Simulation summary

r2SCAN+rVV10 gives Cl(ads) on bare Pt(111), atomic adsorption (surface concentration 0.94E14 cm-2) (remark: the program warned about an electronic state) a shortest Cl_ads–Pt_surf bond distance of 2.46 Å.